| Formula | Space group | Case | Functional | Calculated E_g [eV] |
|---|---|---|---|---|
| BiLu2P | P4/nmm, no. 129 | - | hybrid DFT (HSE06) | 0.00 |
| AlNi2PtSc4 | R-3m, no. 166 | -1.5% (0001) biaxial strain | hybrid DFT (HSE06) | 0.00 |
| BOPV | P4/nmm, no. 129 | - | DFT (PBEsol) | 0.00 |
| CrMn3Nb2Ru6 | C2/m, no. 12 | - | HISS | 0.00 |
| YScCu2O4 | P-3m1 | -1.2% biaxial strain in the (0001) plane | DFT (PBEsol) | 2.48 |
| antiperovskite Ca3SnO | Pm-3m | +1.5% biaxial strain in the (110) plane | hybrid DFT (HSE06) | 0.43 |
| Zr2GaB | R-3m | - | HISS | 0.00 |
| Bi2CaSr2 | Cmc2_1, no. 36 | +1% (001) biaxial strain | hybrid DFT (HSE06) | 0.59 |